Calculated properties

Task: estimate the r2SCAN meta-GGA result for LaAg2Al3 (P6/mmm).
Answer: C$_{33}$ 181.0 GPa, C$_{44}$ 59.21 GPa, Poisson's ratio from the Hill-averaged bulk and shear moduli 0.244, polycrystalline longitudinal elastic wave velocity v$_{l}$ 5.220 km s⁻¹, shear sound speed (polycrystalline) 3.038 km s⁻¹ and Debye temperature from elastic wave velocities 371.0 K

Q: What does rMS-RPBEl give for hexagonal AgCuAl$_{2}$O$_{4}$ (P$\bar{6}$m2, #187) (remark: doubtful)?
A: The reciprocal of the direction-averaged inverse hole effective mass is 6.803 mₑ.

Q: What does DFT (PBEsol) give for orthorhombic InGa$_{2}$P$_{2}$Sb (Imm2, #44) (remark: doubtful: differences from other cells or methods may come from unequal k-meshes, smearings or other settings)?
A: The lowest optical phonon frequency at Γ (imaginary shown as negative) is 42.28 cm-1.

Q: What does DFT (PBEsol) give for orthorhombic SrZnGa$_{2}$Sn (Imm2, #44) (remark: without LO-TO splitting)?
A: The highest-frequency Γ mode without LO–TO splitting is 229 cm-1.

Task: estimate the r2SCAN meta-GGA result for CsRhF6 (R-3).
Answer: formation energy from the elements -2.09 eV per atom

Q: What does DFT (PBEsol) give for rhombohedral AgInGe$_{2}$O$_{6}$ (R3, #146) (remark: without LO-TO splitting)?
A: The highest-frequency Γ mode without LO–TO splitting is 682 cm-1.

Q: What does r2SCAN meta-GGA give for rhombohedral InBiTe$_{2}$ (R3m, #160)?
A: The lowest optical phonon frequency at Γ (imaginary shown as negative) is 47.96 cm-1.

Q: What does HSE06 hybrid DFT give for trigonal Mg$_{5}$ZnS$_{2}$Te$_{4}$ (P3m1, #156) (ε$_{biax}$ = +2.4% in the (0001) plane) (remark: without LO-TO splitting)?
A: The highest-frequency Γ mode without LO–TO splitting is 369 cm-1.